Within r²SCAN on r²SCAN+rVV10 geometries, an O atom (bonded to C and Al) of intact adsorbed Al(OiPr)3 on silanol-terminated SiO₂ (α-cristobalite, (101) face) with 4.9 single ≡Si–OH sites per nm² (coverage 0.61 per nm²) is found to have a ground-state q_Bader(O) of -1.41 e, a Bader atomic charge q(O) in the core-hole final state, hole charge counted of -0.78 e and an increase in the adsorbate's Bader electron population with the core hole (an overestimate of the charge transfer) of 0.07.

The oxygen-silicon pair (Oᵢ–Si_In) in cubic indium oxide (charge -1, on the In site with 6 O at 2.13 to 2.23 Å) was studied in r2SCAN, where its Bader partial charge q on one oxygen atom lying 0.8 Å from the defect center equals -1.47 e, its Bader partial charge q on one oxygen atom lying 1.9 Å from the defect center equals -1.50 e, its average Bader charge of 2 O atoms 2.0 Å from the defect center equals -1.50 e, its Bader partial charge q on one indium atom lying 2.6 Å from the defect center equals 1.95 e, its average Bader charge of 2 In atoms 2.7 Å from the defect center equals 1.94 e and its Bader partial charge q on one oxygen atom lying 3.0 Å from the defect center equals -1.28 e.

Within r²SCAN on r²SCAN+rVV10 geometries, a surface O atom (bonded to Si, and to Hf of the adsorbate; level with the adsorbate-free surface's top heavy atom) beside the adsorbed product of the step O-H* + Hf(NEtMe)4 → O-Hf(NEtMe)3* + HNEtMe on Si(100)-(2×1) with every dimer capped by one OH and one H, the OH groups aligned on one side of the row (coverage 0.85 per nm²) (remark: the product may have lower forms) is found to have a ground-state q_Bader(O) of -1.48 e and a Bader atomic charge q(O) in the core-hole final state, hole charge counted of -0.88 e.

Within r2SCAN, the vacancy-fluorine pair (V_Sn–F_O) in rutile tin dioxide (charge -3, atom: O with 2 Sn at 1.92 to 1.95 Å, 2.2 Å from the defect) is found to have an O Bader charge q (ground state) of -1.24 e and a change in O Bader charge relative to the perfect crystal of 0.05 e.